Formula & Space group & Case & Theory & d_min(Cu–Se), q = +1 [Å] & Cu displacement from the ideal lattice site, charge state +1 [Å] & d_min(Cu–Se), q = 0 [Å] & Cu displacement from the ideal lattice site, charge state 0 [Å] & d_min(Cu–Se), q = -1 [Å] & Cu displacement from the ideal lattice site, charge state -1 [Å] \\
\hline
ordered Mg0.5Zn0.5Se & P-4m2, tetragonal & Cu_Zn, ordered phase of the alloy & HSE06 hybrid DFT & 2.40 & 0.03 & 2.43 & 0.03 & 2.45 & 0.01 \\